First-principles data

Task: estimate the PBEsol result for Zr2Ta3N5 in I4/mmm.
Answer: volumetric mass density 12.02 g/cm³, mean nearest-neighbour distance 2.192 angstrom, a-axis length 3.147 angstrom, c-axis lattice parameter 22.18 angstrom and ⟨dNN⟩ (Ta site, 6-fold coordination) 2.213 angstrom

Task: estimate the PBE result for CrMnP2 in P-3m1.
Answer: total magnetic moment per atom 0.3 Bohr magnetons per atom

Q: What does PBE give for MnFeGa2F10 in C2/m (under biaxial strain of -3% in the (001) plane)?
A: The largest atomic spin magnetic moment is 4.079 Bohr magnetons and the average of the two in-plane principal stresses (tension taken as positive) is -3.717 GPa.

Q: What does PBEsol give for WS3 in P4/ncc (remark: doubtful)?
A: The electron band mass is 0.39 m₀.